Calculated properties

monoclinic HfO2 in P21/c, C on O's site next to Lu on Hf's site, charge +2, spin 1/2, on the O site with 3 Hf at a mean 2.08 Å, about C1 symmetry, nucleus: Hf with 7 O at 2.08 to 2.20 Å, 2.91 Å from the atom with the most spin; PBEsol on HSE06 geometries (remark: the isotropic part lacks core polarization); Hf-177 isotropic HFCC: 21.8 MHz; ¹⁷⁷Hf anisotropic hyperfine parameter b (A∥ = a + 2b): 2.44 MHz
amorphous oxide of In and Ga in the atomic ratio 3:1, In atom (bonded to 6 O at 2.14 to 2.29 Å), undefected host, quenched structure no. 7; r²SCAN (remark: such values missed their lab check, which had only other elements; a learned potential made the glass; the sign means little, as η is near 1); ¹¹⁵In NQCC (C_Q): 149 MHz; asymmetry ηQ of the quadrupole coupling tensor: 0.90
a-SiO2 surface, OH coverage 4.1 nm⁻², reaction O-H* + O-PCl2* → (O)2PCl* + HCl (later ligand exchange; following O-H* + PCl3 → O-PCl2* + HCl; the grafted P is bonded to one O of the surface), 1.45 nm² surface cell; transition-state theory on r2SCAN+rVV10 (remark: this method missed its lab check on barriers; one patch of a glass that a learned potential made); log k (base 10, s⁻¹), 100 °C: -4.2; log k (base 10, s⁻¹), 200 °C: -0.8; log k (base 10, s⁻¹), 300 °C: 1.5; log k (base 10, s⁻¹), 400 °C: 3.1
anatase (titanium(IV) oxide), Zn_Ti, total magnetic moment 1 μB for q = -1 and 0 μB for q = -2; HISS (remark: one charge is never the lowest (negative U); such values missed their lab check); lattice relaxation energy in charge state -1, starting from the relaxed structure of charge state -2: 1.64 eV; Huang–Rhys factor for lattice relaxation after the charge-state change -2 → -1, evaluated in charge state -1: 37; effective vibrational energy ħΩ of the charge -1 state along the -1/-2 configuration coordinate: 40 meV; lattice relaxation energy in charge state -2, starting from the relaxed structure of charge state -1: 1.74 eV; Huang–Rhys factor for lattice relaxation after the charge-state change -1 → -2, evaluated in charge state -2: 36; effective vibrational energy ħΩ of the charge -2 state along the -1/-2 configuration coordinate: 45 meV
fluorinated α-phase Al2O3(0001) with 10.2 F per square nanometre, top Al atom (originally bonded to 3 F and 3 O) carrying 1 OCH3 (the surface has 1 F fewer), rebuilt surface structure, A_cell = 1.37 nm²; r2SCAN+rVV10 (remark: the surface has many rebuilt forms, and lower ones may exist); displacement of the Al atom toward the vacuum: 0.03 angstrom
Mo solute at the fcc Ir Σ3 (112)[1-10] STGB, Ir-site substitution, solute areal density 1.38 nm⁻²; PBEsol+SOC + Landauer transport (remark: the same calculation in r2SCAN missed its lab check on pure metals' clean boundaries; the solute hardly binds there; the solute's site lies off the boundary plane; may not be converged); added area-specific resistance vs. the undoped boundary: 0.056 fΩ m²; ASR (area-specific resistance): 0.658 fΩ m²; mean reflection coefficient for electrons: 55.6 %; Landauer conductance per unit area: 0.8447 ×10¹⁵ S/m²
bare β-Si3N4 (0001) surface, C atom (bonded to 2 H, O and C; C-O 1.41 Å, C-C 1.51 Å; one of 2 alike) of intact adsorbed Si(OEt)4, surface coverage 0.67 nm⁻²; HSE06 ΔSCF on r2SCAN+rVV10 geometries (remark: not checked against measurements; the surface is metastable, as it has a lower form; partly dissociated, with a bond stretched by over 18%); core-level C 1s binding-energy shift relative to C bonded to 2 H, O and C in gaseous Si(OEt)4: 0.46 eV
bare Pd(111), Si atom (in Cl3Si; bonded to 3 Cl, and to 3 Pd of the surface) of reacted SiHCl3 (split into Cl3Si (on Pd) and H (on Pd)), coverage 0.95 per nm²; r2SCAN ΔSCF on r2SCAN+rVV10 geometries (remark: its lab check passed, but had no case like this; other products may be lower); Si 2p3/2 core-level binding energy relative to EF (calibrated against one experimental peak): 101.07 eV
Al1 As8 Ga7 in F-43m, Ba_Al, ordered alloy; HSE (remark: not checked against measurements); ZPL position for electron capture by a center of charge 0: 0.76 eV; Franck–Condon shift for electron capture at charge 0: 0.38 eV; average vibrational quantum for electron capture by a centre of charge 0: 14 meV; lower bound on the Huang–Rhys factor S for electron capture in charge state 0: 26.9; classical barrier height Eb for radiationless electron capture at defect charge 0: 0.09 eV; emission peak energy for radiative electron capture in charge state 0: 0.38 eV
antiferrodistortive strontium titanium trioxide, Pd_Ti, charge -2, spin 1, about Ci symmetry, nucleus: Ti with 6 O at 1.80 to 2.02 Å, 3.9 Å from the atom with the most spin, mean of 4 alike; PBEsol on HSE06 geometries (remark: not checked against measurements; some of the distortion may be the host's own); ⁴⁷Ti quadrupolar coupling constant: -26.5 MHz
C-type lanthanum sesquioxide, Pt_i; DD-RSH-CAM (remark: a lower state may be missing; the carriers may be the host's own; a charge may not be stable; a further charge may be stable; this method missed its lab check); most positive stable charge: 5 e
palladium incorporated at one Si lattice site 1.5 Å beneath the CoSi2(111) surface (Si-terminated), Pd does not stay on-site when relaxed; BEEF-vdW on rescaled rev-vdW-DF2 geometries (remark: the same calculation in rev-vdW-DF2 missed its lab check on pure metals; the thin clean slab is slightly more stable with its upper planes slid); Pd-for-Si substitution energy vs. solid palladium and silicon: 0.45 eV; ΔE_seg (this site minus the equivalent site at 6.1 Å depth): -0.42 eV
Al(CH3)3 adsorbed on Al-terminated θ-CuAl2(001) precovered with 3.8 (Cp) per nm², surface cell area 1.83 nm²; optB88-vdW//rev-vdW-DF2 (remark: the same calculation in rev-vdW-DF2 missed its lab check on clean surfaces; the surface itself rearranges; the search may have missed a lower arrangement of the layer); binding energy to the surface (negative if bound): -0.98 eV
2×1-reconstructed Ge(001), otherwise H-terminated, reaction Si2H6(g) → SiH3* + SiH3* (dissociative adsorption; SiH3 goes to the Ge atom and SiH3 to the Ga atom) at the two atoms of one dimer (bare Ge and bare Ga), 2.56 nm² surface cell; RPBE//r2SCAN+rVV10 (remark: not checked against measurements); adsorption energy prior to reaction, negative for binding: 0.16 eV; product energy referenced to the separated reactants: -0.67 eV
amorphous In-Ga-Zn-O (In:Ga:Zn = 2:1:3), 11 non-hydroxyl O atoms (those within 4 Å of the defect) at interstitial H (charge +1; as a hydroxyl; nearest metals Zn at 2.5 Å, Zn at 2.5 Å, Zn at 2.6 Å, In at 2.7 Å and In at 3.2 Å); r²SCAN (remark: not checked against measurements; a learned potential made the glass; includes a lasting rearrangement of the glass; without the cell's charged background, about 0.2 eV higher per unit of positive charge); mean O 1s ΔBE (initial state, same atoms, defective minus defect-free): 0.12 eV
Ni (nickel) in Fm-3m, I_i, ferromagnetic, most stable site, I takes a site of Ni and pushes that atom out, I next to 12 Ni, host Ni displaced off the lattice sites; RPBE; shortest I-Ni interatomic distance: 2.57 angstrom; d(I–V_Ni) with the vacancy at the nearest ideal Ni site: 0.02 angstrom
cubic boron nitride, C_N-Mg_B pair, charge +1, spin 1/2, about C1 symmetry, nucleus: N with 4 B at 1.55 to 1.57 Å, 2.39 Å from the atom with the most spin; r2SCAN on HSE06 geometries (remark: probably depends on the cell's size; in a test radical the isotropic part was over 25% off the all-electron value); a_iso(¹⁴N): 5.20 MHz; nitrogen-14 anisotropic hyperfine parameter (A∥ − a)/2: 3.31 MHz
diamond cubic Si in Fd-3m, Ge on Si's site next to interstitial F, net spin 1 μB at charge 0 and 0 μB at charge -1, in a metastable form at charge 0; DD-r2SCAN + one-dimensional multiphonon theory with HSE06 coupling (remark: one charge is never the lowest (negative U); the pair isn't bound at some charges; from an extrapolated curve; near or past the s-wave limit, so it only shows fast capture; such values missed their lab check badly, and real capture can be far faster); direct multiphonon-emission cross section for valence-band hole capture at 300 K, q = -1: 4e-13 cm²
amorphous HfO2 on amorphous InGaZn4O7, O atom (bonded to 1 Al at 1.82 Å, 1 Ga at 1.89 Å and 1 In at 2.08 Å; bonded to the added Al; 3.3 Å into the amorphous InGaZn4O7 from the interface) at Al on Zn's site with added H (charge +2; 3.6 Å into the amorphous InGaZn4O7 from the interface) in a stack; HSE06 ΔSCF (remark: atoms' shifts narrowly missed their lab check; one small model of the interface); ΔBE(O 1s) vs. the interior mean of defect-free amorphous InGaZn4O7: 1.31 eV
C in Fd-3m, Au on C's site, net spin 2 μB at charge +1 and 3 μB at charge 0; DD-r2SCAN (remark: the spin is unsure; such values missed their lab check); lattice relaxation energy in charge state +1, starting from the relaxed structure of charge state 0: 0.18 eV; Huang–Rhys factor for lattice relaxation after the charge-state change 0 → +1, evaluated in charge state +1: 5.0; effective vibrational energy ħΩ of the charge +1 state along the +1/0 configuration coordinate: 35 meV; lattice relaxation energy in charge state 0, starting from the relaxed structure of charge state +1: 0.17 eV; Huang–Rhys factor for lattice relaxation after the charge-state change +1 → 0, evaluated in charge state 0: 4.9; effective vibrational energy ħΩ of the charge 0 state along the +1/0 configuration coordinate: 34 meV
Ti5Si3 (pentatitanium trisilicide) in P63/mcm, vacancy-assisted Ga migration, substitutional on the Ti site, paired with V_Ti; RPBE on r2SCAN geometries (remark: not checked against measurements); solute–vacancy binding energy (positive = attractive): 0.24 eV
bare β-Ga2O3(010), band of the antisymmetric deformation of CH3 bonded to N (4 modes per cell) at the reacting site after the step SiMe3(NMe2) → SiMe3* + NMe2*, 1.4 nm² cell; r2SCAN+rVV10 (remark: such values missed their lab check in r2SCAN+rVV10; the product may have lower forms); intensity-weighted band centre (harmonic): 1498 cm^-1; harmonic frequency ω of the deuterated analog (D for H): 1079 cm^-1
amorphous solid Ru24Mo36N40, liquid-quenched; r2SCAN on PBEsol geometries (remark: a learned potential made the glass); total DOS per atom at the Fermi energy: 0.52 states/(eV atom)
fluorinated monoclinic ZrO2(-111), with 18.0 F per nm², etch step *ZrF4 + HCl(g) → *ZrF4-Cl + H (on 1 O), where Cl is shared with Zr (HCl splitting its H-Cl bond), initial-state d(Zr–O) = 1.97, 1.99, 2.24 Å, d(Zr–F) = 2.02, 2.07, 2.16, 2.36 Å, 1.33 nm² surface cell; r2SCAN+rVV10 (remark: the saddle may be that of another motion; the surface is metastable, as it has a lower form); Zr-Cl distance at the transition state (a bond that the reaction forms): 2.46 Å; scissile Cl–H bond length in the transition structure: 2.45 angstrom
hydrogenated amorphous Si network (H12Si108) in which 10% of the atoms are H, reaction Si-Si + CH3OH → Si-OCH3 + H-Si of one molecule with one Si-Si bond, one typical bond, r = 2.36 Å, CN = 4 for the attacked Si and 4 for the leaving Si, all neighbors Si, leaving-atom angles to the bond 88°/102°/111°; r2SCAN on r2SCAN+rVV10 geometries (remark: barely checked against measurements; a learned potential made the glass; probably about 0.2 eV too low, to judge by coupled cluster on molecules; the highest of 3 saddles); energy barrier relative to the most stable pre-reaction complex at the bond: 3.02 eV
SiHMe3 adsorbed on fluorinated bixbyite In2O3(111), with 3.4 bridging F per nm², molecular adsorption, coverage 0.56 nm⁻²; ωB97M-V//r2SCAN+rVV10 (remark: not checked against measurements; at best metastable, as a reacted form is lower in r2SCAN+rVV10); ΔE_ads (negative means binding): -0.85 eV
O vacancy with 2 added H atoms near the monoclinic HfO2(001)/amorphous SiO2 interface, interface 1, 0.2 Å deep in the monoclinic HfO2; r²SCAN (remark: one site in one model; a lower electronic state wasn't relaxed; not checked against measurements); EB (positive = exothermic binding) from 2 atomic H, same charge -2 on both sides of the reaction: 6.30 eV
cyclo[C(CH2CH3)(SiCl2)CHCHCHCH](ads) → cyclo[C(CH2CH3)(SiCl)CHCHCHCH](ads) + Cl(ads) on Ni/Si-terminated NiSi(010), axes ordered b < a < c; harmonic transition-state theory on r2SCAN+rVV10//rev-vdW-DF2 (remark: the same calculation in rev-vdW-DF2 missed its lab check on barriers; the saddle has no imaginary mode on a rigid slab); log10 kf(200 °C) in s⁻¹: 8.9; log10 kf(300 °C) in s⁻¹: 9.5; log10 kf(400 °C) in s⁻¹: 10.0; base-10 logarithm of the per-site reverse rate constant in s⁻¹ at 300 °C and unit coverages: 6.4
FeAl in Pm-3m, cleavage on the (111) plane, cut between atomic planes 0.82 Å apart, with Fe outermost on one side and Al on the other; r²SCAN (remark: a lower, probably false magnetic state was set aside); broken-bond density: 85.9 per nm²; longitudinal stiffness coefficient C_nnnn along the plane normal n: 416 GPa
(0001)-cut slab of B4 (wurtzite, P63mc) GaN with 3 cationic layers and vacuum on both sides, 2×2 lateral cell of 35 Å², positive face decorated with OH⁻ and negative face with H⁺, 3 per face per cell; r2SCAN+rVV10 (remark: not checked against measurements); relaxation of the metal-layer spacing d_1,2 compared with the bulk crystal (first layer on the positive side of the polarization): 8.4 %; relaxation of the metal-layer spacing d_2,3 compared with the bulk crystal (first layer on the positive side of the polarization): -0.1 %
orthorhombic antipolar Hf0.25Zr0.75O2 (space group No. 61, Pbca) containing scandium on 6.25% of its cation sites and charge-balancing oxygen vacancies on 1.56% of its O sites, relaxed lattice parameters and positions (zero stress), one Zr23Hf7Sc2O63 SQS, no configurational averaging; GGA-PBEsol (remark: not checked against measurements); ΔE relative to the polar Pca2_1 phase: -9.6 meV per formula unit
gas-phase dissociation CuF(hfac)⁻ → Cu(hfac)⁻ + F, hfac: hexafluoroacetylacetonato; ωB97M-V//ωB97X-D3(BJ) (remark: not checked against measurements); ΔE_diss(0 K): 5.25 eV